Simulation summary

crystal, space group, method, offset of the lowest direct gap above the band gap calculated with DD-RSH-CAM [eV]
germanium(IV) selenide (GeSe₂), "P2₁/c, no. 14", DD-RSH-CAM with spin-orbit coupling, 0.43